First-principles data

alpha-quartz SiO2(0001) bearing 9.7 geminal silanol groups per square nanometer, C atom (in CH2; bonded to 2 H, and to O and Si of the surface) of reacted CH2 (turned into CH3O (with OH from the slab, on Si)), 0.70 nm⁻² coverage
functional: r²SCAN ΔSCF on r²SCAN+rVV10 geometries
remark: not checked against measurements; other products may be lower
core-level C 1s binding-energy shift (relative to C bonded to 4 H in gaseous CH4): 0.83 eV
initial-state part of the C 1s shift (relative to C bonded to 4 H in gaseous CH4): 2.40 eV
final-state (screening) part of the C 1s shift (relative to C bonded to 4 H in gaseous CH4): -1.57 eV